DFT results

formula & space group & case & method & calculated minimum direct band gap [eV] & energy difference ΔE with respect to the unstrained lattice [meV/atom] & stress in shear [GPa] \\
\hline
CsKIn$_{2}$O$_{2}$ & Cm & [001], [010] shear strain component = +1.2% & HISS & 2.091 & 0.207 & 0.203 \\